{"formula": "C6H5BrN2", "sg": "P-1", "case": "at 4 GPa", "xc": "DSH", "calculated lowest direct band-gap energy E_dir [eV]": 4.000}
{"formula": "SrAl2ZrO6", "sg": "R32", "xc": "HSE06", "calculated lowest direct band-gap energy E_dir [eV]": 5.052}
{"formula": "In3Al3P2As4", "sg": "P3m1", "xc": "evGW0@r2SCAN", "calculated lowest direct band-gap energy E_dir [eV]": 1.478, "median optical excitation energy [eV]": 4.947}
{"formula": "C3H8ClNO4", "sg": "P2_1/c", "case": "at 1 GPa", "xc": "HSE06+D3", "calculated lowest direct band-gap energy E_dir [eV]": 8.384}